Simulation summary

* Mn$_4$ZnGaC$_2$ (space group P-6m2, hexagonal), neutral vacant C site, relative to the pure elements, supercell of 32 atoms: PBEsol formation enthalpy 1.62 eV
* Hf$_3$TaS$_2$Se$_6$ (space group P2/m, monoclinic), neutral vacant Hf site (next to 4 S and 2 Se), relative to the pure elements, supercell of 36 atoms: r2SCAN+D3(BJ) (remark: doubtful: the cell, or its vacuum, may be too small for this result) formation enthalpy 6.19 eV
* Rh2Ga5 (space group P-1), neutral Ga-on-Rh antisite, 28-atom cell, Rh-rich: SevenNet-l3i5 (machine-learned potential) formation enthalpy 2.56 eV
* In$_5$NP$_4$ (space group Cm, monoclinic), neutral In self-interstitial, relative to the pure elements, supercell of 30 atoms: AM05 (remark: doubtful: it includes the strain energy of another functional's geometry) formation enthalpy 0.53 eV
* Ti$_2$Ir$_6$B (space group P4/mmm, tetragonal), neutral vacant Ir site (13-fold site), relative to the pure elements, supercell of 36 atoms: r2SCAN+SOC (remark: doubtful: it includes the strain energy of another functional's geometry) formation enthalpy 1.16 eV
* Mg$_2$Rh$_4$SnGe (space group P4/mmm, tetragonal), neutral O interstitial defect, relative to the pure elements, supercell of 32 atoms: MACE-MPA-0 (machine-learned potential) formation enthalpy -0.01 eV
* Y$_2$FeCo$_3$Si$_4$ (space group P-4m2, tetragonal), neutral vacant Co site (site 3 of 3), relative to the pure elements, supercell of 40 atoms: LDA (remark: doubtful: it includes the strain energy of another functional's geometry) formation enthalpy 1.96 eV
* Cd2Hg2SSe3 (space group Pm), neutral Se vacancy (site 3 of 3), 32-atom cell, from the pure elements: r2SCAN+SOC (remark: doubtful: it includes the strain energy of another functional's geometry) formation enthalpy 2.16 eV